DFT results

According to LAK on r²SCAN geometries, a Ga atom (bonded to 4 O; 3.49 Å from the defect) at an O vacancy holding two H (charge +2; as one H on metal and a hydroxyl; the missing O was bonded to 1 In, 1 Ga and 1 Zn; nearest metals In at 2.0 Å, Ga at 2.0 Å, Zn at 2.5 Å, Zn at 2.9 Å and Ga at 2.9 Å) in amorphous InGaZnO₄ cooled from the melt at 3 K/ps (remark: such values missed their lab check; a learned potential made the glass; the sign means little, as η is near 1) has a ⁷¹Ga quadrupolar coupling constant C_Q of 16.9 MHz.